Calculations on a free-standing ZrO2 slab (parent phase: polar orthorhombic Pca21, orientation: (001), cation layers: 6) (2 × (2 F in place of one O) on each side of the 27 Å² cell, polar c-axis, sides named by the as-cut polarization direction) with PBEsol on r2SCAN+rVV10 geometries (remark: not checked against measurements) yield an energy of the parent bulk crystal relative to the bulk monoclinic (P21/c) phase of 52.3 meV per cation.

Calculations on a free-standing HfO2 slab (parent phase: polar orthorhombic Pca21, orientation: (011), cation layers: 8) (substitutions of 2 N for 3 O on both sides, 1 per 37 Å² cell on each, polar c-axis) with PBEsol on r2SCAN+rVV10 geometries (remark: not checked against measurements) yield an energy of the parent bulk crystal relative to the bulk monoclinic (P21/c) phase of 60.0 meV per cation and an E_vac(P+ face) − E_vac(P− face) of -1.06 eV.